Computed values

* Ca1 O6 Ru2 Sr1 (I-42m), (001) in-plane biaxial strain of +3%: LDA density of states within about 0.2 eV of the Fermi level 0.774 states/eV per atom, largest spin moment on one atom 0.000 μB
* As1 Nb4 P3 (C2), (001) plane strained biaxially by +1.5%, remaining dimensions unchanged: PBE (remark: doubtful) density of states within about 0.2 eV of the Fermi level 0.137 states/eV per atom
* Nb1 Re1 S3 Te1 (P3m1): r2SCAN+rVV10 density of states within about 0.2 eV of the Fermi level 0.581 states/eV per atom
* CaF2-type CoSi2: PBE density of states within about 0.2 eV of the Fermi level 0.349 states/eV per atom, mean Fermi velocity 7.433 10⁵ m/s